Calculated properties

| formula | system | theory | remark | result |
|---|---|---|---|---|
| unsupported 6-cation-layer (001) slab cleaved from ferroelectric o-ZrO$_{2}$ (Pca21) | polar axis along c, uptake of 2 HCl per face per 27 Å² cell, face polarity as cut | r2SCAN+rVV10 | not checked against measurements; the film left that phase as it relaxed, and what it became depends on the search; sensitive to the arrangement of H; the k-mesh can miss a band edge | ionization energy (IE) of the surface toward which the polarization points 8.04 eV; ionisation energy at the polarisation's negative face 8.05 eV; depth of the conduction band minimum below the vacuum level of the positive polar face 4.26 eV; electron affinity E$_{vac}$ − E$_{C}$ on the side with negative bound polarization charge 4.26 eV; theoretical band gap (counting any surface states) 3.79 eV |
| unsupported 6-cation-layer (010) slab cleaved from ferroelectric o-Hf$_{0.5}$Zr$_{0.5}$O$_{2}$ (Pca21) | c-axis polarization, alternating hafnium and zirconium planes, NH$_{3}$ uptake of 2 per 27 Å² per side | one-shot HSE06 on r2SCAN+rVV10 orbitals and geometries | this method missed its lab check; sensitive to the arrangement of H; the k-mesh can miss a band edge | E$_{vac}$ − E$_{VBM}$(bulk) averaged over both surfaces 5.27 eV |
| free-standing (-101) slab of monoclinic (P21/c) HfO$_{2}$ with 8 cation layers | HCl adsorbed on both faces, 3 per 35 Å² on each | one-shot HSE06 on r2SCAN+rVV10 orbitals and geometries | not checked against measurements; some molecules are loosely bound and turn easily; sensitive to the arrangement of H; the k-mesh can miss a band edge | ionization energy averaged over both surfaces 8.64 eV; electron affinity averaged over both surfaces 2.85 eV; theoretical band gap (counting any surface states) 5.78 eV |
| a free-standing (001) film of 6 cation layers cut from brookite (Pbca) TiO2 | indexed on a 9.2 × 5.4 × 5.1 Å cell, with 5 HF taken up on each face per 50 Å² cell | r2SCAN+rVV10 | not checked against measurements; some molecules are loosely bound and turn easily; sensitive to the arrangement of H; the k-mesh can miss a band edge | ionization energy averaged over both surfaces 7.71 eV; electron affinity averaged over both surfaces 4.96 eV; theoretical band gap (counting any surface states) 2.76 eV |
| a free-standing (0001) film of 3 cation layers cut from wurtzite (P63mc) AlN | 2×2 cell, with 3 × (OH⁻ added on the positive face and H⁺ added on the negative face) per 33 Å² cell | HSE06 on r2SCAN+rVV10 geometries | not checked against measurements; sensitive to the arrangement of H; the k-mesh can miss a band edge | ionization energy (IE) of the surface toward which the polarization points 5.64 eV; ionisation energy at the polarisation's negative face 4.80 eV; depth of the conduction band minimum below the vacuum level of the positive polar face 1.72 eV; electron affinity E$_{vac}$ − E$_{C}$ on the side with negative bound polarization charge 0.87 eV; theoretical band gap (counting any surface states) 3.92 eV |
| unsupported 6-cation-layer (100) slab cleaved from ferroelectric o-ZrO$_{2}$ (Pca21) | polar axis c, 1×2 cell, bare, doped with 1 Ti for Zr per 51 Å² cell, dopants in the outermost cation layer | one-shot HSE06 on r2SCAN+rVV10 orbitals and geometries | not checked against measurements; the k-mesh can miss a band edge | ionization energy of the surface near the dopants 9.10 eV; ionisation potential of the surface furthest from the dopants 8.24 eV; E$_{EA}$ at the dopant-side face 3.98 eV; surface electron affinity on the side of the slab furthest from the dopant atoms 3.12 eV; theoretical band gap (counting any surface states) 5.12 eV |
| free-standing (110) film of 5 cation layers cut from zinc blende (F-43m) ZnO | indexed with a = 4.5 Å, b = 4.5 Å, c = 4.5 Å, no adsorbates | HSE06 on r2SCAN+rVV10 geometries | not checked against measurements; the k-mesh can miss a band edge | ionization energy averaged over both surfaces 6.86 eV; electron affinity averaged over both surfaces 4.04 eV; theoretical band gap (counting any surface states) 2.83 eV |